Computed values

Formula & Case & Functional & Remark & Result \\
\hline
a parallel bilayer of GaSe-type InTe midway between AbbA BccB and AbbA CaaC stacking & sites lettered from the bottom, anions in capitals & optB86b-vdW & not checked against measurements; sensitive to the choice of valence shells & stacking energy relative to AbbA BccB 25.51 meV per unit cell; van der Waals gap (distance between facing atomic planes) 3.399 Å \\
bilayer of GaSe-type Ga2SSe (Se-Ga-Ga-S from the bottom) on GaS in AbbA CaaC stacking & sites lettered from the bottom, anions in capitals, strained to a common lattice & r2SCAN+rVV10 & not checked against measurements & stacking energy relative to AbbA BccB -1.97 meV per unit cell; van der Waals gap (distance between facing atomic planes) 3.259 Å; potential step (top vacuum minus bottom vacuum) -194.6 mV; rigid-layer shear (C) mode frequency 14.9 cm^-1; out-of-plane rigid-layer mode frequency 27.9 cm^-1; bottom-to-top interlayer electron transfer Δn -0.79 ×10¹² cm⁻² \\
parallel bilayer of GaSe-type AlS on GaS in AbbA AbbA stacking & sites lettered from the bottom, anions in capitals, strained to a common lattice & optB86b-vdW & not checked against measurements & stacking energy relative to AbbA BccB 62.43 meV per unit cell; van der Waals gap (distance between facing atomic planes) 3.721 Å; potential step (top vacuum minus bottom vacuum) 10.0 mV \\
a parallel bilayer of GaSe midway between AbbA BccB and AbbA CaaC stacking & at +4% biaxial strain, sites lettered from the bottom, anions in capitals & optB86b-vdW & not checked against measurements; sensitive to the choice of valence shells & stacking energy relative to AbbA BccB 18.96 meV per unit cell; van der Waals gap (distance between facing atomic planes) 3.259 Å \\
bilayer of GaSe-type GaInTe2 (Te-Ga-In-Te from the bottom) midway between AbbA BccB and AbbA CaaC stacking & sites lettered from the bottom, anions in capitals & HSE06-D3(BJ) on r2SCAN+rVV10 geometries & not checked against measurements; sensitive to the layer spacing, which this method didn't relax & stacking energy relative to AbbA BccB 39.74 meV per unit cell \\
a bilayer of GaSe-type Ga2SSe (S-Ga-Ga-Se from the bottom) on GaSe with its upper layer shifted 7/12 of the cell's long diagonal from AbbA AbbA stacking & sites lettered from the bottom, anions in capitals, strained to a common lattice, AbbA BccB is at 1/3 & r2SCAN+rVV10 & not checked against measurements & stacking energy relative to AbbA BccB 9.27 meV per unit cell; van der Waals gap (distance between facing atomic planes) 3.303 Å; potential step (top vacuum minus bottom vacuum) 216.1 mV \\
bilayer of GaSe-type Ga2SeTe (Te-Ga-Ga-Se from the bottom) on GaSe-type Ga2SeTe (Se-Ga-Ga-Te from the bottom) midway between AbbA BccB and AbbA CaaC stacking & sites lettered from the bottom, anions in capitals & rev-vdW-DF2 & not checked against measurements; sensitive to the choice of valence shells & stacking energy relative to AbbA BccB 17.57 meV per unit cell; van der Waals gap (distance between facing atomic planes) 3.601 Å \\
bilayer of GaSe-type GaInS2 (S-Ga-In-S from the bottom) on GaSe in AbbA AbbA stacking & sites lettered from the bottom, anions in capitals, strained to a common lattice & rev-vdW-DF2 & not checked against measurements; sensitive to the choice of valence shells & stacking energy relative to AbbA BccB 71.65 meV per unit cell; van der Waals gap (distance between facing atomic planes) 3.803 Å \\